Computed values

crystal  symmetry  case  method  electronic density of states near the Fermi level (within about 0.2 eV) [states/eV per atom]
monoclinic ordered W0.5Mo0.5Si2  C2/m  -  PBEsol  0.086
monoclinic ordered Hf0.5Zr0.5Si  P21/m  (010)-oriented surface, 5.7 Å thick film  PBE  0.404